DFT results

With DD-r2SCAN, we obtain for the complex formed by a Ga vacancy and a B dopant on a Ga site in wurtzite GaN (minimum-energy configuration at every charge state) (remark: the spin is unsure; not checked against measurements) a lowest principal value of the elastic dipole (positive if it expands the crystal) (charge 0) of -14.4 eV, a middle principal value of the elastic dipole (positive if it expands the crystal) (charge 0) of -13.9 eV and a highest principal value of the elastic dipole (positive if it expands the crystal) (charge 0) of -7.9 eV.